DFT results

Crystal & System & Functional & Remark & 298 K enthalpy referenced to the isolated reactants [kJ/mol] \\
\hline
reactant complex (RC) of the oxidative addition RhCl(PF3)(g) + CH4(g) → RhH(CH3)Cl(PF3)(g) & spin triplet & ωB97M-V//ωB97X-D3(BJ) & not checked against measurements; a structure keeps a stray imaginary mode & -12.5 \\
reactant complex for gas-phase abstraction from TiCl4 by SiCl3 to give TiCl3 and SiCl4 & spin multiplicity 2 & PW6B95-D3(BJ)//ωB97X-D3(BJ) & not checked against measurements & -23.7 \\
intermediate complex in the ligand exchange NbF5 + Al(CH3)3 → Nb(CH3)F4 + Al(CH3)2F in the gas phase & singlet spin state, old bonds retained alongside the new & PW6B95-D3(BJ)//ωB97X-D3(BJ) & not checked against measurements & -105.0 \\
encounter complex of MoCl5 and Si(O)(OSiH3)2 on the gas-phase pathway to Mo(OSiCl(OSiH3)2)Cl4 & doublet; second reactant: a molecular model of a silanone, which is an Si=O; surface modeled: silica & r2SCAN-D4//ωB97X-D3(BJ) & not checked against measurements & -67.4 \\
the product complex of the gas-phase ligand exchange HfF4 + Al(C2H5)3 → Hf(C2H5)F3 + Al(C2H5)2F & singlet & ωB97M-V//ωB97X-D3(BJ) & not checked against measurements & -144.2 \\
intermediate complex in the ligand exchange MoO2I2 + AlCl3 → MoO2ClI + AlCl2I in the gas phase & singlet spin state, old bonds retained alongside the new & PBE0-D3(BJ)//ωB97X-D3(BJ) & not checked against measurements & -45.2 \\
the reactant complex of the gas-phase reaction Al(CH3CH(CH3)O)(CH3)2 + B(OH)(OSiH3)2 → Al(OB(OSiH3)2)(CH3CH(CH3)O)(CH3) + CH4 & singlet; second reactant: a molecular model of boron's hydroxyl; surface modeled: silica & ωB97M-V//ωB97X-D3(BJ) & not checked against measurements & -124.1 \\
product complex for the gas-phase ligand-exchange reaction Ga(CH3)3 + AlH3 → GaH(CH3)2 + AlH2(CH3) & spin multiplicity 1 & PW6B95-D3(BJ)//ωB97X-D3(BJ) & not checked against measurements & -140.4 \\
intermediate of the gas-phase abstraction MoO2I2 + CH3 → MoO2I + CH3I & doublet, with both the old and the new bonds & r2SCAN-D4//ωB97X-D3(BJ) & not checked against measurements & -4.9 \\
reactant complex of the gas-phase abstraction Ru(EtCp)(dmpd) + H → Ru(cyclo[C(CHCH3)CHCHCHCH])(dmpd) + H2 & doublet; dmpd: 2,4-dimethylpentadienyl & ωB97M-V//ωB97X-D3(BJ) & not checked against measurements & 0.3 \\
intermediate complex in the ligand exchange MoF5 + Al(CH3)3 → Mo(CH3)F4 + Al(CH3)2F in the gas phase & doublet, with both the old and the new bonds, off the path & ωB97M-V//ωB97X-D3(BJ) & not checked against measurements & -142.7 \\
reactant complex (RC) of the oxidative addition RhCl(CO)(g) + CH3CH2I(g) → Rh(C2H5)ClI(CO)(g) & spin triplet & ωB97M-V//ωB97X-D3(BJ) & not checked against measurements & -67.6 \\